Calculated properties

[r2SCAN+rVV10] Y3Ag3TiSe8 (R-3m) (remark: has imaginary modes; without LO-TO splitting): ω_max(Γ) = 227 cm-1
[DFT-r2SCAN] WTe3O12 (P2) (remark: signs depend on the cell's orientation): piezoelectric modulus e14 = -0.02 C/m2, piezoelectric modulus e16 = -0.33 C/m2, piezoelectric modulus e21 = -0.01 C/m2, piezoelectric modulus e22 = -0.03 C/m2, piezoelectric modulus e23 = 0.00 C/m2, piezoelectric modulus e25 = -0.01 C/m2
[DFT-r2SCAN] AgZn2InS4 (I-42m) (remark: signs depend on the cell's orientation): ionic part of the EO coefficient r41 = 1.14 pm/V, ionic part of the EO coefficient r63 = 0.85 pm/V
[r2SCAN+rVV10] Mg3BiSb (P2_1/m): square root of the a-axis mean-square displacement of Sb at 298 K = 0.117 Å, rms vibrational amplitude of Sb in the b direction at 298 K = 0.107 Å, square root of the c-axis mean-square displacement (MSD) of Sb at 298 K = 0.123 Å
[DFT-r2SCAN] iron mononitride (F-43m) (remark: may be too low, without LO-TO splitting): high-frequency edge of the phonon DOS = 616 cm-1
[r2SCAN+rVV10 and r2SCAN] SrGa2Se2S2 (Cccm): position of the strongest infrared absorption band = 282 cm-1, IR intensity of the most intense mode = 540 km/mol, total intensity of the IR-active modes = 1860 km/mol, highest longitudinal-optic (LO) polar mode frequency = 373 cm-1
[DFT-r2SCAN] Mg2SnGeP4 (I-4) (remark: signs depend on the cell's orientation): d14 (SHG) = 58.8 pm/V, d31 (SHG) = -8.02 pm/V
[r2SCAN + spin-orbit coupling] hafnium titanate (P2_12_12), electrons as charge carriers (remark: The electrons are so heavy that they may hop rather than move in bands, which the calculation assumes): (S²σ/τ)_max at T = 300 K = 12 ×10¹⁰ W/(m K² s), (S²σ/τ)_max at T = 600 K = 21 ×10¹⁰ W/(m K² s), (S²σ/τ)_max at T = 900 K = 24 ×10¹⁰ W/(m K² s)
[r2SCAN + spin-orbit coupling] ZnSiAsP (I2_12_12_1), electrons as charge carriers: Seebeck coefficient S at T = 900 K and doping concentration 1e+18 cm⁻³ = -623 μV/K, Seebeck coefficient S at T = 900 K and doping concentration 1e+19 cm⁻³ = -426 μV/K, Seebeck coefficient S at T = 900 K and doping concentration 1e+20 cm⁻³ = -238 μV/K, Seebeck coefficient S at T = 900 K and doping concentration 1e+21 cm⁻³ = -99 μV/K
[r2SCAN+U] åkermanite-type Ba2CoGe2O7: percent a-axis strain at 1% volumetric strain = 0.31, % change in c per 1% change in cell volume = 0.37
[DFT-r2SCAN] Ba4In6O13 (Iba2): average frequency weighted by the Ba partial VDOS = 105 cm-1, average frequency weighted by the In partial VDOS = 170 cm-1, average frequency weighted by the O partial VDOS = 359 cm-1
[DFT-r2SCAN] Bi3O4Br (Pnna): highest longitudinal-optic (LO) polar mode frequency = 630 cm-1
[r2SCAN+rVV10] MgCdSe2 (P-4m2): √⟨u²⟩ per Cartesian component for Mg at 298 K = 0.133 Å, √⟨u²⟩ per Cartesian component for Cd at 298 K = 0.142 Å, √⟨u²⟩ per Cartesian component for Se at 298 K = 0.125 Å
[r2SCAN+rVV10] Cs2LiRuCl6 (P-3m1), 300 K: κL = 1.0 W/(m·K), phonon thermal conductivity of the isotopically pure crystal = 1.0 W/(m·K), polycrystalline lattice thermal conductivity (100 nm grain size) = 0.84 W/(m·K), lattice component of thermal diffusivity = 0.67 mm²/s, isochoric heat capacity per unit volume = 1.49 MJ/(m³ K), heat-capacity-weighted anharmonic linewidth (% of frequency) = 7.5
[DFT-r2SCAN] γ-BiBO, 300 K: heat-carrier mean free path (median) = 10 nm, median phonon group velocity (heat-carrying modes) = 2.4 km/s, τ_median of heat-conducting phonons = 8.8 ps
[PBEsol + spin-orbit coupling] D022 TaNi3: a-axis plasma energy = 4.5 eV, c-axis plasma frequency = 3.8 eV